{"compound": "Ga-Zn-O in the amorphous phase (Ga:Zn at. ratio 1:5)", "system": "Zn atom (bonded to 4 O; 2.71 Å from the defect) (the lower in coupling of 2 such) at an O vacancy (charge +2; the missing O was bonded to 1 Ga and 2 Zn; nearest metals Ga at 2.4 Å, Zn at 2.7 Å, Zn at 2.7 Å, Zn at 2.7 Å and Zn at 2.8 Å)", "method": "LAK on r2SCAN geometries", "remark": "such values missed their lab check; a learned potential made the glass; the sign means little, as η is near 1", "nuclear quadrupole coupling constant C_Q of ⁶⁷Zn [MHz]": 21.2}
{"compound": "Ga-Zn-O in the amorphous phase (Ga:Zn at. ratio 1:2)", "system": "Zn atom (bonded to 4 O; 3.31 Å from the defect) at an O vacancy holding two H (charge 0; as two H on metals; the missing O was bonded to 1 Ga and 3 Zn; nearest metals Ga at 1.7 Å, Zn at 2.2 Å, Zn at 2.4 Å, Zn at 2.5 Å and Zn at 3.3 Å)", "method": "r2SCAN", "remark": "such values missed their lab check; a learned potential made the glass; includes a lasting rearrangement of the glass", "nuclear quadrupole coupling constant C_Q of ⁶⁷Zn [MHz]": -13.2, "EFG tensor asymmetry": 0.52}